We ran DFT (r2SCAN) on Hf2ZrGa3Al6 (space group Fmmm) (+1.6% biaxial strain in the (001) plane) and found that its calculated band gap is 0.00 eV.
When MgSi2O5 (space group Cmcm) is calculated with r²SCAN+rVV10, the calculated band gap is 5.15 eV.